Simulation summary

| Crystal | Case | Theory | Remark | Result |
|---|---|---|---|---|
| transition state for diffusion of Cl into the Si-terminated hexagonal MoSi2(10-11) surface | 1.4 Cl atoms/nm², between its most stable site on the surface and that up to 2.15 Å deep | rev-vdW-DF2 | the saddle leads to a state with a displaced host atom | vibrational wavenumber of Cl in the frozen host (lower of two modes normal to the path) 386 cm⁻¹; higher frequency of the two Cl modes orthogonal to the reaction coordinate in a rigid host 434 cm⁻¹ |
| atomic Cl on the N-terminated ε-TaN(10-11) surface | 1.2 Cl atoms/nm², most stable site | rev-vdW-DF2 | - | Cl vib. freq. (fixed host, min. of 3 modes) 87 cm⁻¹; ν_mid(Cl) (middle of 3 modes, fixed host) 122 cm⁻¹; wavenumber ν̃ of the highest of three localised chlorine vibrations in a static lattice 267 cm⁻¹ |
| Cl/Al3Ti(110) (Al-terminated surface) | 1.4 Cl atoms/nm², most stable site | rev-vdW-DF2 | - | Cl vib. freq. (fixed host, min. of 3 modes) 54 cm⁻¹; ν_mid(Cl) (middle of 3 modes, fixed host) 84 cm⁻¹; wavenumber ν̃ of the highest of three localised chlorine vibrations in a static lattice 218 cm⁻¹ |
| single Cl atom inserted into amorphous Ta4N | in one cell, at the highest saddle of the easiest endless path, with nearby atoms Ta 2.30, Ta 2.30, Ta 2.41, Ta 2.51, Ta 2.79, Ta 2.80 Å away | r²SCAN | a learned potential made the glass; no mode is imaginary here, as the unstable one also moves the host | ω_min of the three Cl vibrational modes in the frozen-host approximation 131 cm⁻¹; ν_2 of Cl (fixed host, ν_1 ≤ ν_2 ≤ ν_3) 275 cm⁻¹; wavenumber of the highest of three localised chlorine modes in a rigid host 476 cm⁻¹ |